{"formula": "rhombohedral Pb2Sn2SSe3", "sg": "#160", "xc": "DFT-HSE06", "ΔHf [eV/atom]": -0.49}
{"formula": "tetragonal Ni2PtMo", "sg": "#139", "xc": "TM", "ΔHf [eV/atom]": -0.12}
{"formula": "orthorhombic HfTi2C3", "sg": "#71", "xc": "DFT-r2SCAN", "ΔHf [eV/atom]": -1.03}
{"formula": "SrRuIrGa2", "sg": "I-4m2", "xc": "PET-OMat-S (machine-learned potential)", "ΔHf [eV/atom]": -0.37}
{"formula": "monoclinic Al2Cu3AgNi", "sg": "#8", "xc": "MACE-MPA-0 (machine-learned potential)", "ΔHf [eV/atom]": -0.19}
{"formula": "trigonal V2Zr4C3", "sg": "#157", "xc": "SCAN", "ΔHf [eV/atom]": -0.53}
{"formula": "orthorhombic Ni2Rh3TiHf2B", "sg": "#38", "xc": "DFT-PBEsol", "ΔHf [eV/atom]": -0.77}
{"formula": "tetragonal Zn2MgTe3", "sg": "#115", "xc": "DFT-PBEsol", "ΔHf [eV/atom]": -0.53}
{"formula": "monoclinic SnThRb2S4", "sg": "#10", "xc": "PET-MAD-S 1.6 (machine-learned potential)", "ΔHf [eV/atom]": -1.59}
{"formula": "monoclinic TaZrMg2N4", "sg": "#10", "xc": "SevenNet-0 (machine-learned potential)", "ΔHf [eV/atom]": -1.23}
{"formula": "rhombohedral ZrSi3Ge4", "sg": "#160", "xc": "optB88-vdW", "remark": "doubtful: it includes the strain energy of another functional's geometry", "ΔHf [eV/atom]": 0.15}
{"formula": "tetragonal ZnAuPd", "sg": "#107", "xc": "DFT-PBEsol", "ΔHf [eV/atom]": -0.35}
{"formula": "orthorhombic CuMgCsSe2", "sg": "#67", "xc": "DFT-PBEsol", "ΔHf [eV/atom]": -0.92}
{"formula": "trigonal Sc3GaN3As", "sg": "#156", "xc": "RPA@r²SCAN", "ΔHf [eV/atom]": -1.04}
{"formula": "cubic SnCu4Mg", "sg": "#216", "xc": "DFT (LDA)", "ΔHf [eV/atom]": -0.15}
{"formula": "monoclinic HgAu2SiS3Se", "sg": "#8", "xc": "r²SCAN+D3(BJ)-ATM", "remark": "doubtful: it relaxed to a cell whose proportions differ from the given one's by over 8%", "ΔHf [eV/atom]": -0.29}